First-principles data

| Compound | System | Theory | Remark | ΔE relative to the polar Pca2_1 phase [meV per formula unit] |
|---|---|---|---|---|
| orthorhombic antipolar HfO2 (space group No. 61, Pbca) containing barium on 3.12% and tungsten on 3.12% of its cation sites | relaxed lattice parameters and positions (zero stress), one Hf30BaWO64 SQS, no configurational averaging | DFT-r2SCAN | not checked against measurements | -17.5 |
| orthorhombic antipolar ZrO2 (space group No. 61, Pbca) containing aluminum on 6.25% and tungsten on 3.12% of its cation sites | relaxed lattice parameters and positions (zero stress), one Zr29Al2WO64 SQS, no configurational averaging | DFT (LDA) | not checked against measurements | 0.1 |
| non-polar orthorhombic (Pbcn) Hf0.5Zr0.5O2 with C on 3.12% of the anion sites and compensating vacancies on 3.12% of the O sites | stress-free, one quasi-random Hf16Zr16C2O60 cell | DFT-PBEsol | not checked against measurements | 151.6 |
| non-polar orthorhombic (Pbcn) Hf0.5Zr0.5O2 with Al on 6.25% of the cation sites and Cl on 3.12% of the anion sites | stress-free, one quasi-random Hf15Zr15Al2O62Cl2 cell | DFT-PBEsol | not checked against measurements | 39.4 |